Computed values

Al$_3$AsS$_3$ (P3m1, no. 156) / HSE06 hybrid DFT / calculated band gap 1.85 eV
Co$_3$Ni$_2$Ga(22$\bar{1}$) surface (C2/m, no. 12) / r2SCAN meta-GGA / work function 4.87 eV
Na6MgScAl3SnO12 (C2) / HSE06 hybrid DFT / calculated band gap 5.61 eV
Ti$_5$HgPbB$_8$ (P3m1, no. 156) / r2SCAN meta-GGA / V/N 11.3 Å³ per atom
ZnGeP$_2$ (Pna2$_1$, no. 33) / HSE06 hybrid DFT / calculated minimum direct band gap 1.97 eV / calculated band gap with SOC 1.71 eV [experimental value: ZnGeP2 (chalcopyrite, I-42d): smallest direct gap 2.34 eV (298 K, at Gamma), band gap 2.2 eV (298 K)]
BiNb6O10(AsO4)5 (P-4), (001) surface / HSE06, as a correction to r2SCAN+rVV10 / HSE06 ionization potential 10.47 eV / electron affinity χ of the lowest-energy surface calculated with HSE06 7.53 eV
Li$_3$Hf$_6$N$_8$ (P$\bar{3}$m1, no. 164) / r2SCAN meta-GGA / crystal density 10.63 g/cc / energy relative to the most stable decomposition products 53 meV per atom / atomization energy per atom 6.44 eV per atom / electronic DOS g(E$_F$) 0.14 per eV per atom
orthorhombic SnS(201) surface (Pnma, no. 62) / r2SCAN+rVV10 / γ$_{surf}$ 0.32 J m-2